Calculated properties

Q: What does r²SCAN give for Li6MoO6 (R-3)?
A: The enthalpy of formation is -2.19 eV/atom.